Simulation summary

At the r²SCAN with the coupling to phonons level, Rh3Ti3SiP2 (P-62m, hexagonal) (spin-orbit: if heavy) shows a Sommerfeld constant from r2SCAN with any spin-orbit coupling correction included of 23.55 mJ/(mol K²).

According to r²SCAN with the coupling to phonons, Ti5C4H (I4/m, tetragonal) (spin-orbit: if heavy) has a Sommerfeld constant from r2SCAN with any spin-orbit coupling correction included of 14.95 mJ/(mol K²).

According to r²SCAN with the coupling to phonons, Be7Pd4Si (P-3m1, trigonal) (spin-orbit: if heavy) has a Sommerfeld constant from r2SCAN with any spin-orbit coupling correction included of 11.66 mJ/(mol K²).

At the r²SCAN with the coupling to phonons level, NbZrCN (P4/nmm, tetragonal) (spin-orbit: if heavy) shows a Sommerfeld constant from r2SCAN with any spin-orbit coupling correction included of 7.27 mJ/(mol K²).

At the r²SCAN with the coupling to phonons level, Nb3ZrN3 (Pm-3m, cubic) (spin-orbit: if heavy) shows a Sommerfeld constant from r2SCAN with any spin-orbit coupling correction included of 12.48 mJ/(mol K²).

At the r²SCAN with the coupling to phonons level, Al2Ti4CO (P-3m1, trigonal) shows a Sommerfeld constant from r2SCAN with any spin-orbit coupling correction included of 9.96 mJ/(mol K²).

According to r²SCAN with the coupling to phonons, Tc7MoZr3Sc (Cm, monoclinic) has a Sommerfeld constant from r2SCAN with any spin-orbit coupling correction included of 62.66 mJ/(mol K²).

At the r²SCAN with the coupling to phonons level, CoNb4Si (P4/mcc, tetragonal) (spin-orbit: if heavy) shows a Sommerfeld constant from r2SCAN with any spin-orbit coupling correction included of 23.06 mJ/(mol K²).

According to r²SCAN with the coupling to phonons, Ti2NbO (Cmmm) (spin-orbit: if heavy) has a Sommerfeld constant from r2SCAN with any spin-orbit coupling correction included of 5.11 mJ/(mol K²).

According to r²SCAN with the coupling to phonons, TcV2C (R-3m, rhombohedral) (spin-orbit: if heavy) has a Sommerfeld constant from r2SCAN with any spin-orbit coupling correction included of 10.54 mJ/(mol K²).

At the r²SCAN with the coupling to phonons level, SrCa3ZnSi7 (P-6m2) (spin-orbit: if heavy) shows a Sommerfeld constant from r2SCAN with any spin-orbit coupling correction included of 27.83 mJ/(mol K²).

At the r²SCAN with the coupling to phonons level, Nb5As4 (I4/m, tetragonal) shows a Sommerfeld constant from r2SCAN with any spin-orbit coupling correction included of 9.27 mJ/(mol K²).

At the r²SCAN with the coupling to phonons level, PdNb2Li (P4/nmm, tetragonal) (spin-orbit: if heavy) shows a Sommerfeld constant from r2SCAN with any spin-orbit coupling correction included of 12.56 mJ/(mol K²).

At the r²SCAN with the coupling to phonons level, In2CuS4 (Fd-3m, cubic) (spin-orbit: if heavy) shows a Sommerfeld constant from r2SCAN with any spin-orbit coupling correction included of 11.07 mJ/(mol K²).

At the r²SCAN with the coupling to phonons level, Sc4Mo5C9 (P-6m2) (spin-orbit: if heavy) shows a Sommerfeld constant from r2SCAN with any spin-orbit coupling correction included of 69.24 mJ/(mol K²).

At the r²SCAN with the coupling to phonons level, Zr6Y2N7 (Fm-3m, cubic) (spin-orbit: if heavy) shows a Sommerfeld constant from r2SCAN with any spin-orbit coupling correction included of 18.87 mJ/(mol K²).